compound	symmetry	system	functional	remark	result
ThSi2-type YSi2	I41/amd	dilute P solute	r²SCAN	it replaces Si; with a chemical potential of 0.0 eV for the replaced atom	enthalpy of dissolution of the solute from its elemental form -0.24 eV
rhombohedral bismuth	-	dilute La impurity	r2SCAN+rVV10	it replaces Bi	enthalpy of dissolution of the solute from its elemental form -1.25 eV; solution energy referenced to the solute chemical potential at saturation 1.41 eV; ΔV on adding the solute -4.3 Å³ per solute atom